| Crystal | Space group | Theory | Result |
|---|---|---|---|
| Cs3Pb2F7 | #36 | HSE06 | calculated E_g^dir 5.06 eV; calculated band gap with SOC 4.19 eV |
| NaCuO | #63 | HSE06 | calculated E_g^dir 2.59 eV |